First-principles data

Within r2SCAN+U+rVV10, triclinic C₇H₁₁NNiO₈ (space group P-1, no. 2) is found to have a C 2p PDOS per atom integrated over occupied states of 2.5, a centroid of the occupied C 2p PDOS (E_VBM = 0) of -5.44 eV, an O 2p PDOS per atom integrated over occupied states of 4.9 and a centroid of the occupied O 2p PDOS (E_VBM = 0) of -3.72 eV.